Simulation summary

Formula & Symmetry & System & Theory & Remark & Result & expt. \\
\hline
orthorhombic calcium palladium germanide CaPd₅Ge₂ & Immm & - & DFT (r2SCAN) & - & ΔEf -0.62 eV atom⁻¹ & - \\
beta-WB & Cmcm & neutral B vacancy & r2SCAN with the RPA's correction & - & RPA-corrected vacancy formation energy of the most electronegative element 0.36 eV & - \\
scheelite-type ZrGeO₄ & - & - & HSE06 with spin-orbit coupling where it matters, at 300 K & - & electron density-of-states effective mass (HSE06) 3.47 m₀ & - \\
tetragonal Ti-Rh compound TiRh & P4/mmm & - & r2SCAN+rVV10 & - & ΔEf -0.79 eV atom⁻¹ & TiRh (phase not stated): formation enthalpy -143 kJ/mol (calorimetry at 1400 K, high-temperature mixing calorimetry) \\
triclinic Ga₈GeSi₇O₂₈ & P1 & - & DFT (r2SCAN) & - & G 68 GPa; E 174 GPa & - \\
Mg3IrO6 & R-3 & - & DFT (r2SCAN) & - & ρ_calc 5.54 g cm⁻³; energy relative to competing phases 27 meV per atom; cohesive energy 5.00 eV atom⁻¹ & - \\
Y2Os & I4/mmm & - & r2SCAN+rVV10 & - & magnetization M 0.00 μB per atom & - \\
wolframite-type InTaO₄ & - & V_Ta⁰ & DFT (r2SCAN) & - & net moment change per monovacancy (ΔM_vac) 1 Bohr magnetons & - \\
hexagonal barium gallium antimonide Ba₅Ga₅Sb & P-6m2 & - & DFT (r2SCAN) & - & G 22 GPa; E 55 GPa & - \\
cubic Mg-Ta-W compound MgTa₇W₈ & P-43m & spin polarisation off & DFT (r2SCAN) & - & calculated energy band gap 0.00 eV & - \\
Ho3Cu2Ga3 & Cmcm & - & DFT (r2SCAN) & - & ΔEf -0.62 eV atom⁻¹ & - \\
BaCa2Al2Si2 & Immm & (112) surface & DFT (r2SCAN) & - & surface formation energy 0.78 J m-2 & - \\
15R-ZnS & R3m & - & hybrid DFT (HSE06) & - & calculated Eg^dir 3.48 eV & ZnS (zincblende, F-43m): band gap 3.54 eV (300 K, direct) \\
orthorhombic barium chromium fluoride BaCrF₅ & P2₁2₁2₁ & - & r2SCAN+U & - & cell volume per atom 14.0 Å^3/atom & - \\
Pr4ZnSi3 & Pmm2 & - & DFT (r2SCAN) & - & ΔEf -0.69 eV atom⁻¹ & - \\
orthorhombic copper nickel manganese oxide CuNiMnO₄ & Imma & - & hybrid DFT (HSE06) & - & HSE06 bulk modulus 162 GPa; modulus of rigidity from HSE06 39 GPa; Young's modulus E from the HSE06 hybrid functional 108 GPa & - \\
monoclinic cadmium gallium telluride Cd₃Ga₂Te₆ (10-2) & C2 & - & r2SCAN+rVV10 & - & surface formation energy 0.42 J m-2 & - \\
tetragonal magnesium indium nitride Mg₆In₂N & P4/mmm & Fᵢ & DFT (r2SCAN) & - & F binding energy (one added atom) 4.32 eV; relaxation volume Ω_rel of an interstitial fluorine atom 9.1 Å3; change in the cell's net magnetic moment due to a single fluorine interstitial 0.00 Bohr magnetons & - \\
orthorhombic Ni₇GeAs₂ & Pnma & - & DFT (r2SCAN) & - & bulk modulus K 160 GPa & - \\
ilmenite-type CuVO3 & R-3 & - & r2SCAN+U & - & Wulff shape elongation 1; equilibrium morphology flatness 1.49; largest {hkl} Wulff area fraction 37 %; average surface energy γ_avg of the Wulff particle 0.58 J m-2; energy of formation of a 5 nm nanocrystal -1.748 eV atom⁻¹; sphericity Ψ of the equilibrium particle shape 0.914 & - \\
Sr2CoNbO6 & Fm-3m & - & r2SCAN+U & - & electron effective mass in the lightest direction 0.62 m₀; maximum directional electron effective mass 0.62 m₀; splitting between the lowest and next conduction bands at the conduction band minimum 0.00 eV; closest approach in energy of the next band to the lowest conduction band in the vicinity of the CBM 0.00 eV; energy separation between the CBM and the opposite-spin conduction band edge 0.00 eV; minimum eigenvalue of the hole effective-mass tensor 3.97 m₀ & - \\
antiperovskite Cr₃GaN (110) & - & spin polarisation off & DFT (PBEsol) & - & surface formation energy 2.67 J m-2 & - \\
hexagonal Sc-Co-Bi compound Sc₆CoBi₂ (10-10) & P-62m & - & DFT (r2SCAN) & on (10−10), with the saddle 0.40 eV below the gas & r²SCAN barrier height Eb for dissociative chemisorption of gaseous NH₃ 0.00 eV & - \\
triclinic magnesium titanium nitride Mg₄TiN₄ & P-1 & - & r2SCANh & - & cell volume per atom 11.8 Å^3/atom & - \\